Simulation summary

## rhombohedral ordered Sn0.1Si0.4Ge0.5 [No. 160], neutral vacancy on the germanium sublattice (site 2 of 5), supercell size: 30 atoms, reference: pure elements
DFT (PBEsol) results
remark: doubtful: it relaxed to a cell whose proportions differ from the given one's by over 8%
energy of formation: 2.4 eV

## tetragonal ordered TiTa0.5Nb0.5N2 [No. 139], carbon substitutional on nitrogen (next to 1 Nb, 1 Ta and 4 Ti), 1 out of 20
DFT (PBEsol) results
substitution energy: 1.3 eV

## monoclinic LiAuP2 [No. 9], neutral antisite lithium on the phosphorus sublattice (5-fold site), supercell size: 32 atoms, reference: pure elements
DFT (PBEsol) results
energy of formation: 1.3 eV

## Zr4AuGaN2 [P-6m2], (11-20) surface, 6.5 Å film
DFT (PBEsol) results
theoretical energy band gap: 0.0 eV